{"formula": "the reaction 3 WOF4(g) + 1/2 chd(g) → W(s) + 2 WF6(g) + 3 CO(g) + 2 H2(g)", "case": "chd: 1,3-cyclohexadiene", "xc": "rev-vdW-DF2", "remark": "this method missed its lab check, putting depositions too far uphill", "electronic reaction energy [eV]": 5.70, "reaction free energy with each gas at 1 bar (200 °C) [eV]": 2.99, "reaction free energy with each gas at 1 bar (300 °C) [eV]": 2.53, "reaction free energy with each gas at 1 bar (400 °C) [eV]": 2.07}
{"formula": "reaction 13 Al(C2H5)3(g) + 5 Ni(CH2CHCH2)2(g) → Ni5Al3(s) + 10 Al(CH2CHCH2)(C2H5)2(g) + 19/2 C2H4(g) + 19/2 C2H6(g)", "xc": "RPBE//rev-vdW-DF2", "remark": "this method missed its lab check, putting depositions too far uphill", "electronic reaction energy [eV]": -7.30, "reaction free energy with each gas at 1 bar (200 °C) [eV]": -13.61, "reaction free energy with each gas at 1 bar (300 °C) [eV]": -14.89, "reaction free energy with each gas at 1 bar (400 °C) [eV]": -16.11}
{"formula": "the reaction Ir(CH2CHCH2)(CO)3(g) + 3 (CH3)2NNH2(g) → Ir(s) + 3 CH3NCH2(g) + 3 HCN(g) + 3 CO(g) + 11/2 H2(g)", "xc": "RPBE//rev-vdW-DF2", "remark": "this method missed its lab check, putting depositions too far uphill", "electronic reaction energy [eV]": 6.05, "reaction free energy with each gas at 1 bar (200 °C) [eV]": -2.72, "reaction free energy with each gas at 1 bar (300 °C) [eV]": -4.20, "reaction free energy with each gas at 1 bar (400 °C) [eV]": -5.69}
{"formula": "the reaction Pt(MeCp)(CH3)3(g) + 41/4 O2(g) → Pt(s) + 9 CO2(g) + 11/2 H2(g) + 5/2 H2O(g)", "xc": "r²SCAN+rVV10//rev-vdW-DF2", "remark": "this method missed its lab check, putting depositions too far uphill", "electronic reaction energy [eV]": -40.79, "reaction free energy with each gas at 1 bar (200 °C) [eV]": -44.36, "reaction free energy with each gas at 1 bar (300 °C) [eV]": -44.96, "reaction free energy with each gas at 1 bar (400 °C) [eV]": -45.58}
{"formula": "reaction Ni(tmeda)Cl2(g) + 4/21 O3(g) → Ni(s) + 6/7 tmeda(g) + 2/7 HCN(g) + 4/7 CO(g) + 2 HCl(g)", "case": "tmeda: tetramethylethylenediamine", "xc": "rev-vdW-DF2", "remark": "this method missed its lab check, putting depositions too far uphill", "electronic reaction energy [eV]": 0.68, "reaction free energy with each gas at 1 bar (200 °C) [eV]": -1.60, "reaction free energy with each gas at 1 bar (300 °C) [eV]": -2.00, "reaction free energy with each gas at 1 bar (400 °C) [eV]": -2.40}
{"formula": "reaction Mo(PhMe)2(g) + 20 CH3CH(CH3)OH(g) → Mo(s) + 20 CH3C(CH3)O(g) + 14 CH4(g)", "xc": "optB88-vdW//rev-vdW-DF2", "remark": "this method missed its lab check, putting depositions too far uphill", "electronic reaction energy [eV]": -1.23, "reaction free energy with each gas at 1 bar (200 °C) [eV]": -14.00, "reaction free energy with each gas at 1 bar (300 °C) [eV]": -16.26, "reaction free energy with each gas at 1 bar (400 °C) [eV]": -18.51}
{"formula": "reaction ZrCl4(g) + 13/6 [AlI3]2(g) + 13/2 H2(g) → ZrAl3(s) + 4/3 AlCl3(g) + 13 HI(g)", "xc": "rev-vdW-DF2", "remark": "this method missed its lab check, putting depositions too far uphill", "electronic reaction energy [eV]": 13.47, "reaction free energy with each gas at 1 bar (200 °C) [eV]": 9.73, "reaction free energy with each gas at 1 bar (300 °C) [eV]": 9.05, "reaction free energy with each gas at 1 bar (400 °C) [eV]": 8.38}
{"formula": "the reaction 2 Ti(N(CH3)2)2Cl2(g) + 2 SiH4(g) → TiSi2(s) + TiCl4(g) + 4 CH3NCH2(g) + 6 H2(g)", "xc": "rev-vdW-DF2", "remark": "this method missed its lab check, putting depositions too far uphill", "electronic reaction energy [eV]": 5.47, "reaction free energy with each gas at 1 bar (200 °C) [eV]": 0.47, "reaction free energy with each gas at 1 bar (300 °C) [eV]": -0.40, "reaction free energy with each gas at 1 bar (400 °C) [eV]": -1.28}